Simulation summary

formula	case	method	remark	result
reaction Ru(CH2CHCHCH2)(PhEt)* + O* → Ru(CH2CHCHCH)(PhEt)* + OH* on Ru(0001)	PhEt: ethylbenzene	rev-vdW-DF2	this method puts whole depositions too far uphill	reaction energy (each species adsorbed separately) -0.13 eV
Si(100)-(2×1), with one H on each dimer atom	reaction Si-H* + Ru(EtCp)(dmpd) → Si-Ru(dmpd)* + EtCpH (with further changes of bonds; Ru(EtCp)(dmpd) = (2,4-dimethylpentadienyl)(ethylcyclopentadienyl)ruthenium), 1.18 nm² cell	HSE06-D3(BJ)//r²SCAN+rVV10	not checked against measurements; other bonds change too	reaction energy (from the separated reactants to the separated products) 0.48 eV; desorption energy of the gaseous product 0.21 eV
bare C54-TiSi2(001)	etch step HBr(g) → Br (on 1 Ti) + H (on 1 Si and 1 Ti) (HBr breaking its H-Br bond), simulation cell with a 1.57 nm² cross-section parallel to the surface	RPBE//r²SCAN+rVV10	not checked against measurements; the surface is metastable, as it has a lower form	reaction energy (from the separated reactants to the product) -1.57 eV
the reaction SiCl2SiCl3* → SiCl3* + SiCl2* on Sc/Si-terminated ScSi(010) (axes c < a < b)	-	r²SCAN+rVV10//rev-vdW-DF2	not checked against measurements; a bond is so stretched that an adsorbate may be little more than its pieces; the program warned about an electronic state	reaction energy (each species adsorbed separately) -0.96 eV